Computed values

TMS-functionalized SiO2(101) (α-cristobalite, 2.4 OTMS and 2.4 OH per nm²), band of the antisymmetric deformation of CH3 bonded to Si (6 modes per cell) at the reacting site before the step O-H* + HfCl4 → O-HfCl3* + HCl, slab model with a cell area of 1.6 nm² | r2SCAN+rVV10 (remark: such values missed their lab check in r2SCAN+rVV10; one of several forms of this termination) | harmonic freq. (intensity-weighted avg.): 1446 cm⁻¹ | vibrational wavenumber in the harmonic approximation with hydrogen exchanged for deuterium: 1044 cm⁻¹